Simulation summary

Q: What does r2SCAN give for In impurity at the bcc-Mo Σ11(332)[1-10] STGB (area per solute atom of 0.93 nm²) (remark: this method missed its lab check)?
A: The segregation energy from a substitutional site in bulk Mo (negative if bound) (most stable site) is -0.74 eV.